Calculated properties

With RPBE//rev-vdW-DF2, we obtain for the reaction of W(CO)6 gas with 4 CH3CH2OH gas to form solid tungsten, 6 CH3CHO(g) and 2 CO2(g) (remark: this method missed its lab check, putting depositions too far uphill) an electronic contribution to the reaction energy of 0.64 eV, a reaction free energy at 200 °C with each gas at 1 bar of -1.80 eV, a reaction free energy at 300 °C with each gas at 1 bar of -2.23 eV and a reaction free energy at 400 °C with each gas at 1 bar of -2.66 eV.